crystal, space group, system, functional, remark, calculated electronic band gap [eV]
monoclinic Cd2Hg3S2Se3, Cm, -, hybrid DFT (HSE06), -, 0.6
rhombohedral Ge3Ta5Ti, R3, -, HISS, -, 0.0
Li2CdSTe, P3m1, -, DD-RSH-CAM, -, 2.7
rhombohedral lanthanum yttrium oxide, R-3, under biaxial strain of -1.5% in the (11-20) plane, hybrid DFT (HSE06), -, 5.5
monoclinic Ba2Cu2La2S3Se3, Pm, -, hybrid DFT (HSE06), -, 1.7
triclinic C16H15, P-1, at a pressure of 2 GPa, HSE06+D3(BJ), doubtful: the cell isn't fully relaxed, 1.7
tetragonal AgCaTe2, P4/mmm, -, hybrid DFT (HSE06), -, 0.0
CrInF6, R-3, -, WC, -, 1.7